First-principles data

According to PBEsol, neutral antisite Mg on the Y sublattice (MgY) (14-fold site) in Mg-Y-Ag compound Mg2Y3Ag (P4/mmm, tetragonal) (24-atom supercell, referenced to the pure elements) has a formation enthalpy of 0.23 eV.

At the r2SCAN level, a neutral Pd vacancy (VPd) in titanium palladium silicide (Ti2PdSi2) (P4/mbm, tetragonal) (30-atom supercell, referenced to the pure elements) shows a formation enthalpy of 3.13 eV.

At the PBEsol level, a neutral N vacancy (VN) (site 2 of 4) in ordered In0.5Al0.5N (Pmn2_1, orthorhombic) (32-atom supercell, referenced to the pure elements) shows a formation enthalpy of 2.09 eV.

At the PBEsol level, a neutral O vacancy (VO) in strontium gadolinium oxide (SrGd2O4) (Fd-3m, cubic) (28-atom supercell, referenced to the pure elements) shows a formation enthalpy of 6.29 eV.

According to r2SCAN, a neutral Ga-on-In antisite (site 1 of 2) in In2GaBP4 (Pm) (32-atom cell, from the pure elements) has a formation enthalpy of -0.55 eV.

According to HSE06, the neutral C interstitial (C_i) in thorium telluride (Th7Te12) (P-6, hexagonal) (38-atom supercell, Te-rich conditions) (remark: doubtful: it includes the strain energy of another functional's geometry) has a formation enthalpy of 0.44 eV.

According to HSE06, a neutral H interstitial in Sc4CSb2 (I4/mmm) (35-atom cell, from the pure elements) (remark: doubtful: it includes the strain energy of another functional's geometry) has a formation enthalpy of 0.21 eV.

According to HSE06, the neutral O interstitial (O_i) in Ti-Ta-Pd compound Ti5Ta2Pd (Fmm2, orthorhombic) (32-atom supercell, referenced to the pure elements) (remark: doubtful: it includes the strain energy of another functional's geometry) has a formation enthalpy of -5.33 eV.

According to HSE06, a neutral Zr-on-Zn antisite in ZrAgZnSn (Pmmm) (32-atom cell, from the pure elements) (remark: doubtful: it includes the strain energy of another functional's geometry) has a formation enthalpy of 0.34 eV.

At the rev-vdW-DF2 level, neutral antisite Pt on the Ag sublattice (PtAg) in Pt-Ag compound Pt7Ag (Fm-3m, cubic) (32-atom supercell, Ag-rich conditions) (remark: doubtful: it includes the strain energy of another functional's geometry) shows a formation enthalpy of 0.18 eV.

According to BEEF-vdW, a neutral Ba vacancy (VBa) (site 1 of 2) in barium iron tantalum oxide (Ba3FeTa2O9) (P-3m1, trigonal) (30-atom supercell, referenced to the pure elements) (remark: doubtful: it includes the strain energy of another functional's geometry) has a formation enthalpy of 4.99 eV.

At the vdW-DF2 level, a neutral H vacancy (VH) in cesium cobalt hydride (Cs3CoH6) (Fm-3m, cubic) (30-atom supercell, referenced to the pure elements) shows a formation enthalpy of 0.90 eV.